compound, space group, system, theory, remark, result
"amorphous multicomponent oxide with In, Ga and Zn cations in a mole ratio of 2:3:1", -, "In atom (bonded to 7 O at 2.12 to 2.52 Å), pristine, quenched model 8", DFT (r2SCAN), "such values missed their lab check, which had only other elements; a learned potential made the glass", indium-115 quadrupolar coupling C_Q 145 MHz; electric-field-gradient (EFG) asymmetry η 0.47
a-GaZnO (Ga:Zn = 2:1), -, "Zn atom (bonded to 4 O; 3.94 Å from the defect) at interstitial H (charge -1; as a hydroxyl; nearest metals Zn at 2.3 Å, Ga at 2.4 Å, Ga at 2.5 Å, Zn at 2.6 Å and Ga at 3.3 Å)", HSE06 on r2SCAN geometries, "such values missed their lab check; a learned potential made the glass; it may ionize in a larger cell; metals trap two of the electrons; the sign means little, as η is near 1", C_Q(⁶⁷Zn) -8.3 MHz
gaseous COBr2, -, name: carbonyl bromide, G0W0@ωB97X-D3(BJ)//ωB97X-D3(BJ), -, "IE of occupied level 7, numbered from the top with degenerate levels merged 16.7 eV; IE of occupied level 8, numbered from the top with degenerate levels merged 16.8 eV; IE of occupied level 9, numbered from the top with degenerate levels merged 19.2 eV"
ordered AlSb0.125As0.875, F-43m, "Te_{As} center, ordered alloy, Wyckoff 24g, coordinated by 4 Al at an average 2.47 Å, chemical potentials set to the elemental phases (all Δμ = 0)", rev-vdW-DF2 with HSE06 band edges, not checked against measurements, defect formation energy at mid-gap 0.44 eV; equilibrium charge state for a mid-gap Fermi level 1 e
the reaction CH3CHCH2* → CH3CHCH* + H* on Si/Ti-terminated C54-TiSi2(131) (axes a < b < c), -, -, r2SCAN+rVV10//rev-vdW-DF2, the same calculation in rev-vdW-DF2 missed its lab check, activation energy from the adsorbed reactant 0.86 eV; ETS − E(gas-phase reactant) -0.58 eV
α-cristobalite SiO2(101) with a single-silanol density of 4.9 nm⁻², -, "band of the O-H stretch of weakly hydrogen-bonded OH bonded to Si (the lower in wavenumber of 2 such; one mode per cell) at the reacting site after the step O-Ru(C5H5)* + H2O + H2O → O-Ru(OH)* + CpH + H2O (earlier: RuCp2 binds at O-H and loses Cp as CpH), 1.6 nm² per periodic cell", r2SCAN+rVV10, such values missed their lab check in r2SCAN+rVV10; the product may have lower forms; rough for a hydrogen-bonded group, anharmonic vibrational frequency in the Morse approximation 3505 1/cm
"hydroxylated monoclinic HfO2(-111), with 2.3 terminal OH and 2.3 bridging OH per nm², after adding 3.1 HF per nm²", -, "one impact of a neutral 25 eV Ar atom, perpendicular impact on a slab at 0 K, lateral offsets of 0.31 Å from Hf lying 2.1 Å below the uppermost host atom and 1.68 Å from O lying 1.6 Å below it, depth negative above that atom", r2SCAN molecular dynamics, "one trajectory, not a mean", "E_kin,slab(t = 1.2 fs) 0.00 eV; E_kin,slab(t = 7.1 fs) 0.00 eV; E_kin,slab(t = 13 fs) 0.00 eV; E_kin,slab(t = 18.9 fs) 0.01 eV; E_kin,slab(t = 26.1 fs) 0.42 eV; E_kin,slab(t = 30.1 fs) 3.07 eV"
solid Tb(C5Me5)2(allyl), -, "molecular crystal, sp. gr. I-4, Z(primitive) = 4", r2SCAN-D4//rev-vdW-DF2, the same calculation in rev-vdW-DF2 missed its lab check on differences between like compounds, "static energy of sublimation ΔE_sub, phonons and molecular vibrations excluded 113.8 kJ mol⁻¹; heat of sublimation at 298 K (approximated as static energy − 2RT) 108.8 kJ mol⁻¹; D4 dispersion correction to the static sublimation energy 76.0 kJ mol⁻¹"
m-zirconium(IV) oxide, -, "Nb_{Zr}–N_{O} center, charge state +1, total spin 1/2, O site with CN = 3 (avg. O–Zr 2.09 Å), point group ≈ C1", r2SCAN on HSE06 geometries, this charge is never the stable one, summed spin population Σρ(N) 0.82 electrons; summed spin population Σρ(Nb) -0.02 electrons; summed spin population Σρ(O) 0.22 electrons; summed spin population Σρ(Zr) -0.01 electrons
clean W(110), -, "reaction Co(C5H5)(CO)* → Co(C5H5)* + CO* (further dissociation; following CoCp(CO)2 → Co(C5H5)(CO)* + CO*; the grafted Co is bonded to four W of the surface), in-plane supercell area 1.13 nm²", RPBE//r2SCAN+rVV10, not checked against measurements, reverse activation energy 0.00 eV
reaction HfCp2Cl2(g) + 0.7674 Si2H6(g) → HfSi(s) + 1.581 CpH(g) + 0.5349 SiCl2(g) + 1.047 C2H4(g) + 0.9302 HCl(g), -, -, r2SCAN+rVV10//rev-vdW-DF2, "this method missed its lab check, putting depositions too far uphill", "electronic reaction energy ΔEr 3.62 eV; free energy of reaction, ΔGr, at 200 °C and a partial pressure of 1 bar for each gas 2.02 eV; free energy of reaction, ΔGr, at 300 °C and a partial pressure of 1 bar for each gas 1.67 eV; free energy of reaction, ΔGr, at 400 °C and a partial pressure of 1 bar for each gas 1.33 eV"
"breaking of the Si-Ge bond in a cluster model of SiGe, SiH2(GeH3)-GeH3, on reaction with HF in the aqueous phase", -, "cluster-continuum, 1 added explicit waters, etchant at 1 M, addition–elimination via an adduct", r2SCAN-D4/SMD//B3LYP-D4, this method missed its lab check; a structure keeps a stray imaginary mode, G(product complex) − G(separated reactants) at 25 °C -37.3 kJ mol⁻¹